Crystal, Symmetry, Case, Functional, Result
WCuAl(0001) surface, "P3112, No. 151", thickness t = 10.6 Å, DFT (PBEsol), work function 4.6 eV
EuFCl, P4/nmm, "(100) surface, 8.0 Å film", HSE06 hybrid DFT, ionization potential 3.7 eV